At the PBEsol level, the (100) surface of Pt4Cu3Sn (I4/mmm) (6.0 Å film) shows a surface energy γ of 1.90 J/m2. At the PBEsol level, Mn3Fe5Co (Imm2) shows a mean bond length at the Mn site for 8-fold coordination of 2.407 Å. According to r2SCAN+D3(BJ), an As-for-Se substitution (As_Se) (site 1 of 7) in In5Ga3TeSe7 (Pm) (x_As = 14.3%) (remark: doubtful: the k-mesh, or the interpolation on it, may be too coarse) has a lattice parameter a of 6.996 Å, a b lattice parameter of 3.930 Å, a c-axis lattice parameter of 16.47 Å and an average bond length at the dopant site (3 nearest neighbors) of 2.612 Å. According to HSE03, the HfZr4N(110) surface (P-1) (film 11.1 angstroms in thickness) has a work function φ of 3.58 eV.